{"compound": "Si(001)-(2×1) with all other surface sites capped by H", "system": "reaction NH3(g) → NH2* + H* (dissociative adsorption) at the two atoms of one dimer (bare Si and bare Si), 2.36 nm² cell", "method": "rev-vdW-DF2//r2SCAN+rVV10", "remark": "not checked against measurements", "E_ads of the unreacted molecule (negative = bound) [eV]": -1.28, "energy of the product relative to the separated reactants [eV]": -2.20}
{"compound": "OH-terminated α-cristobalite SiO2(101), 4.9 single SiOH/nm²", "system": "reaction O-Zr(C5H5)(NMe2)2* + H → O-Zr(C5H5)(NMe2)* + HNMe2 (ligand's removal by a hydrogen atom; following O-H* + ZrCp(NMe2)3 → O-Zr(C5H5)(NMe2)2* + HNMe2; the grafted Zr is bonded to one O of the surface), 1.63 nm² cell", "method": "HSE06-D3(BJ)//r2SCAN+rVV10", "remark": "not checked against measurements; the surface has already gained unpaired spins", "E_ads of the unreacted molecule (negative = bound) [eV]": -0.44}
{"compound": "otherwise H-terminated Si0.5Ge0.5(001)-(2×1), coherently strained to Si (−2.0% strain)", "system": "reaction SiH2Cl2(g) → SiH2Cl* + Cl* (dissociative adsorption; SiH2Cl goes to the Ge atom and Cl to the Si atom) at the two atoms of one dimer (bare Si and bare Ge), 2.36 nm² cell", "method": "rev-vdW-DF2//r2SCAN+rVV10", "remark": "not checked against measurements; one random arrangement of the alloy", "E_ads of the unreacted molecule (negative = bound) [eV]": -0.37, "energy of the product relative to the separated reactants [eV]": -1.79}
{"compound": "clean adatom-covered Ge(111)-(2×2) surface", "system": "reaction Si2H6(g) → SiH3* + SiH3* (dissociative adsorption; SiH3 goes to the Ge adatom and SiH3 to the Ge rest atom) at an adatom and the nearest rest atom (bare Ge and bare Ge), 1.66 nm² cell", "method": "rev-vdW-DF2//r2SCAN+rVV10", "remark": "not checked against measurements", "E_ads of the unreacted molecule (negative = bound) [eV]": -0.35, "energy of the product relative to the separated reactants [eV]": -0.97}
{"compound": "H-covered 4H-SiC(000-1) with bilayer steps, apart from the reacting sites", "system": "reaction PH3(g) → PH2* + H* (dissociative adsorption; PH2 goes to the Si atom and H to the C atom) at an atom of a step's edge and the lower terrace's nearest (bare Si and bare C), 2.62 nm² cell", "method": "r2SCAN+rVV10", "remark": "not checked against measurements", "E_ads of the unreacted molecule (negative = bound) [eV]": -1.30, "energy of the product relative to the separated reactants [eV]": -3.62}